Formula  Case  Functional  Remark  Initial-state energy relative to the isolated neutral passivated site and gas-phase NH<sub>3</sub> [eV]
Si dangling bond bonded to two O atoms and one Si atom near the interface between SiO<sub>2</sub> and Si(110)  1.4 Å into the amorphous SiO2 from interface 1, total charge 0, reaction: Si-H + NH3 → Si-NH2 + H2  RPBE  one path at one site in one model; an end point may not be fully relaxed; the path dips below its start; not checked against measurements  1.71